compound; system; functional; remark; result
Cl-terminated monoclinic HfO2(-111) (2.3 terminal and 6.9 bridging Cl nm⁻²); reaction Cl* + HfCp(NMe2)3 → NMe2* + Hf(C5H5)Cl(NMe2)2 (HfCp(NMe2)3 = (cyclopentadienyl)tris(dimethylamido)hafnium), A = 1.31 nm², P = 10 Pa; transition-state theory on optB88-vdW//r2SCAN+rVV10; "r2SCAN+rVV10 missed its lab check on sticking probabilities; includes the strain of a crowded layer"; "Arrhenius activation energy for reaction from the adsorbed state (250 °C) 1.87 eV; decadic logarithm of the rate coefficient in s⁻¹ for reaction out of the adsorbed state at 250 °C -7.1; common logarithm of the rate coefficient for the reverse process (per second) at 250 °C -5.9; log10 of the reaction probability per impingement at T = 250 °C -18.0"
β-Si3N4(0001) with 6.0 Si-H/nm² and 6.0 NH/nm²; tetrakis(dimethylamido)hafnium adsorbed, simulation cell cross-section 1.50 nm²; ωB97M-V//r2SCAN+rVV10; not checked against measurements; E_ads of the molecule (negative = bound) -1.02 eV
wz-CoO(0001) with 5.7 bridging OH nm⁻², as a model of the native oxide on cobalt; "reaction C3H9Si* + H2O → C3H10OSi + H* at a full inhibitor layer of (dimethylamino)trimethylsilane (bound by SiMe3(NMe2) + H* → SiC3H9* + C2H7N; 2.8 per nm²), A = 1.40 nm², P = 10 Pa"; transition-state theory on HSE06-D3(BJ)//r2SCAN+rVV10; "r2SCAN+rVV10 missed its lab check on layers' densities and losses; a higher saddle may lie on the way; a lower path may exist; includes a rearrangement of the surface; the saddle covers only part of the step; with estimated vibrations"; decadic logarithm of the rate coefficient in s⁻¹ for reaction out of the adsorbed state at 250 °C -0.9
bare (111) face of copper; "reaction C6H13S* → C6H13* + S* at a full inhibitor layer of hexanethiol (bound by HexSH → C6H13S* + ½ H2; 6.1 per nm²), simulation cell cross-section 1.48 nm²"; transition-state theory on r2SCAN+rVV10; "this method missed its lab check on layers' densities and losses; the product can fall back, so it assumes a further step that takes 1 s; the products may lie far above their lowest places; with estimated vibrations"; log10(r_net / s⁻¹) per site at 150 °C, competing reactions neglected -16.5
a-Al2O3 (7.2 OH/nm²); "reaction O-[C4H12NSi]* + WCl5 → O-WCl4* + [C4H12NSi]Cl at a full inhibitor layer of bis(dimethylamino)dimethylsilane (bound by SiMe2(NMe2)2 + H* → SiC4H12N* + C2H7N; 1.8 per nm²), simulation cell cross-section 1.11 nm²"; r2SCAN+rVV10; "not checked against measurements; from a constrained structure, not a true saddle; one patch of a glass that a learned potential made; the slab has a lower form; the true top may be higher"; apparent activation energy relative to the separated reactants -0.61 eV
a-SiO2 (4.1 OH/nm²); "reaction [C6H5O]* + MoO2Cl2 → Cl* + [C6H5O]MoO2Cl at a full inhibitor layer of phenol (bound by phenol + OH* → C6H5O* + H2O; 4.1 per nm²), A = 1.45 nm², P = 10 Pa"; transition-state theory on rev-vdW-DF2//r2SCAN+rVV10; "not checked against measurements; one patch of a glass that a learned potential made; the slab has a lower form; with estimated vibrations"; "log10(r_net / s⁻¹) per site at 250 °C, competing reactions neglected -18.5; log10(r_net / s⁻¹) per site at 400 °C, competing reactions neglected -14.4; log10(r_net / s⁻¹) per site at 550 °C, competing reactions neglected -11.8"
TiN(111), with a full layer of NH in the places of the next N; reaction N-H* + HfCp(NMe2)3 → N-Hf(NMe2)3* + CpH (HfCp(NMe2)3 = (cyclopentadienyl)tris(dimethylamido)hafnium), 0.93 nm² cell, gas at 10 Pa; transition-state theory on optB88-vdW//r2SCAN+rVV10; "r2SCAN+rVV10 missed its lab check on sticking probabilities; crowded by its periodic images; with estimated vibrations"; decadic logarithm of the rate coefficient in s⁻¹ for reaction out of the adsorbed state at 250 °C -10.6
bare Ru(0001); "reaction [C3H3N2]* + Ru(tmm)(CO)3 → [C3H3N2]Ru(tmm)(CO)2* + CO (Ru(tmm)(CO)3 = tricarbonyl(trimethylenemethane)ruthenium) at a full inhibitor layer of imidazole (bound by imidazole → C3H3N2* + ½ H2; 4.4 per nm²), 1.57 nm² cell, gas at 10 Pa"; transition-state theory on rev-vdW-DF2//r2SCAN+rVV10; "not checked against measurements; a spectator ligand has slipped on or left its metal; an unconfirmed saddle; the top may be a constrained point on the way into the layer; with estimated vibrations"; decadic logarithm of the rate coefficient in s⁻¹ for reaction out of the adsorbed state at 250 °C -1.7